Simulation summary

HSE06 gives monoclinic Ac₅Ta₂O₁₂ (C2/m, no. 12) a calculated energy gap of 1.73 eV.

HSE06 gives monoclinic C₈H₂₀Br₄N₂Pb (P2₁/c, no. 14) a calculated energy gap of 3.30 eV.

r2SCAN+U gives rhombohedral CaV₂O₄ (R3m, no. 160) a calculated energy gap of 1.21 eV. In experiments on CaV2O4 (calcium ferrite type, Pnma), the optical gap is 0.07 eV (polycrystal, optical conductivity).

HSE06 predicts that Ca2GaTaO6 (P21/c) has a calculated energy gap of 6.07 eV.

HSE06 predicts that Yb2O2Se (P-3m1) has a calculated energy gap of 1.51 eV.

HSE06 predicts that orthorhombic SrCaMgAsP (Cmc2₁, no. 36) has a calculated energy gap of 1.77 eV.

HSE06 predicts that rhombohedral YbHfP₂ (R3̄m, no. 166) has a calculated energy gap of 0.00 eV.

HSE06 gives monoclinic HgNO₂ (P2₁/c, no. 14) a calculated energy gap of 3.20 eV.

HSE06 predicts that rhombohedral Ag₃Bi₃SnSe₈ (R3̄m, no. 166) has a calculated energy gap of 0.44 eV.

r2SCAN gives tetragonal Mg₂ZnWN₄ (I4̄2m, no. 121) a calculated energy gap of 2.41 eV.

HSE06 gives Li3RhH4 (Cmcm) a calculated energy gap of 1.02 eV.

HSE06 predicts that triclinic Li₂MgPdF₆ (P1, no. 1) has a calculated energy gap of 3.66 eV.